Simulation summary

| Formula | Symmetry | Case | Method | Remark | Result |
|---|---|---|---|---|---|
| Rb₆PdGe₄Cl₂₄ | C2/m, no. 12 | (1 0 0) surface | r²SCAN+rVV10 | perhaps lowered by a distortion | surface formation energy 0.15 J/m² |
| rhodium(IV) oxide | I4/m, no. 87 | - | r²SCAN+rVV10, from the Fermi surface | - | direction-averaged plasma frequency 1.06 eV |
| hexagonal antiperovskite Ba₃SbN | P6₃/mmc, no. 194 | - | r²SCAN+rVV10 | - | rigidity modulus 16 GPa; Young modulus 42 GPa |
| TiSnCl₆ | R3̄, no. 148 | - | DD-RSH-CAM with spin-orbit coupling | - | theoretical smallest vertical gap relative to the band gap Eg, both from DD-RSH-CAM 0.12 eV |
| Heusler Fe₂TiSi | - | - | r2SCAN | - | ΔEf -0.53 eV/atom |
| GeNbCl₅F₃ | P1̄, no. 2 | - | r²SCAN+rVV10 | - | D_calc 2.84 g/cm³; energy above the lowest-energy combination of other phases 88 meV/atom; cohesion energy 3.92 eV/atom |
| beta-quicksilver | - | - | vdW-DF-cx | - | ΔEf 0.00 eV/atom |
| BaCaNb₂O₆ | R32, no. 155 | - | r²SCAN, from the Fermi surface | - | direction-averaged plasma frequency 4.54 eV |
| GaAl₃N₄ | P4̄m2, no. 115 | temperature: 300, grain: 20 | Boltzmann equation in PET-MAD, on a structure that the potential relaxed and DFT didn't | - | orientationally averaged κph at T = 300 K from the BTE with MLIP force constants 122.30 W/mK; lattice thermal conductivity along the most conductive direction at 300 K from the Boltzmann transport equation with a machine-learned potential 144.72 W/mK; lattice contribution to the thermal conductivity at 300 K, minimized over direction (Boltzmann equation, ML interatomic potential) 77.44 W/mK; lattice thermal conductivity anisotropy ratio κ_max/κ_min at 300 K (BTE, machine-learned potential) 1.87; κL,avg (300 K, isotopically pure, BTE, MLIP) 127.07 W/mK; average fractional linewidth Γ/ω at T = 300 K from the phonon BTE with an ML potential 0.20 % |
| ZnAlSbSe | Pmn2₁, no. 31 | (0 1 0) surface | r²SCAN+rVV10 | - | ionization potential 4.76 eV |
| AgCuHgGeTe4 | I-4 | (110) surface | r2SCAN | - | surface formation energy 0.35 J/m² |
| CoSnTa₂O₈ | P4̄2₁m, no. 113 | - | r²SCAN+U | - | wavenumber of the lowest optical phonon at the Γ point 47 cm^-1 |
| MgTaN₂ | R3̄m, no. 166 | - | r2SCAN | - | transparency bandwidth above the lowest plasmon energy 0.45 eV; energy width of the hyperbolic regime 1.03 eV; C* 46; CIELAB L* 58; a* (redness/greenness) 45; b* 10 |
| Y₃Ge₇ | C2/m, no. 12 | - | r2SCAN | - | D_calc 6.13 g/cm³; cohesion energy 4.50 eV/atom; N(EF) 0.27 per eV per atom |
| CdZnSiTe₂Se₂ | C2, no. 5 | - | r2SCAN | - | theoretical min. direct gap 1.41 eV |
| LaGaN₂ | Pbca, no. 61 | - | MPB, on r²SCAN with the gap of HSE06 | - | minimum waveguide pitch (two guides, λ = 532 nm) 565 nm |
| Nb₃Tc₂Ru₂Zn₂ | I4/mmm, no. 139 | spin-orbit: if heavy | r2SCAN | - | ρph(300 K) along the best-conducting direction (r2SCAN, SOC-corrected where applicable) 18.08 micro-ohm cm; maximum-to-minimum directional resistivity ratio from r2SCAN with any spin-orbit coupling correction 1.25; electrical resistivity due to phonon scattering at 77 K in the Ziman approximation, using r2SCAN with any correction for spin-orbit interaction 2.69 micro-ohm cm; phonon-limited TCR at 300 K (r2SCAN, including any SOC correction) 0.368 % per K; electron transport relaxation time τtr at 300 K (Drude model, r2SCAN, incl. any SOC correction) 16.8 fs; unscreened free-carrier plasma energy (r2SCAN meta-GGA, any SOC correction included) 3.87 eV |
| LiAlAs₂ | Pca2₁, no. 29 | (1 0 0) surface | r2SCAN | - | surface formation energy 0.51 J/m² |
| Cs₆Te | Fd3̄m, no. 227 | - | r2SCAN | - | D_calc 1.64 g/cm³; energy above the lowest-energy combination of other phases 202 meV/atom; cohesion energy 1.24 eV/atom |
| W₂ReC₃ | P6̄2c, no. 190 | gap: HSE06 | r²SCAN, with independent particles | - | thickness for OD 3 at 193 nm 46 nm; n (film, λ = 193 nm) 2.62; imaginary part of the film's refractive index at 193 nm 2.20 |
| magnesium hydroxide bromide | P3̄m1, no. 164 | - | HSE06 | - | theoretical energy gap 2.91 eV |
| TlIr₃Sb₂Te₆ | C2/m, no. 12 | - | HSE06 | - | theoretical energy gap 0.35 eV |
| Mg₂PdAgGeSb | R3m, no. 160 | - | r²SCAN+rVV10 | - | V/N 20.2 A^3/atom |
| Be2Al2CSeS2 | P-4m2 | - | r2SCAN | - | V/N 15.4 A^3/atom |
| BeGaAsTe | Pna2₁, no. 33 | - | r²SCAN+rVV10 | - | incompressibility 65 GPa |
| gallium sesquitelluride | Cc, no. 9 | - | r²SCAN's bands fitted to HSE06's (with spin-orbit coupling) | - | bandgap of the input band structure (HSE06 with SOC) 1.15 eV |
| R-13 | R3m, no. 160 | - | HSE06 | - | theoretical min. direct gap 8.77 eV |
| InSbSe | P3m1, no. 156 | - | r²SCAN+rVV10 | - | rigidity modulus 14 GPa; Young modulus 36 GPa |
| SrMg₂N₂ | P3̄m1, no. 164 | - | r2SCAN | - | V/N 14.3 A^3/atom |
| SiTe2O8 | P2/c | (010) surface | r2SCAN | - | surface formation energy 1.09 J/m² |
| BaSr₃Sc₂Ta₂O₁₂ | Pn3̄, no. 201 | (1 0 0) surface | r2SCAN | - | surface formation energy 1.28 J/m² |
| LiGe2Br5 | Cm | (111) surface | r²SCAN+rVV10 | - | surface formation energy 0.17 J/m² |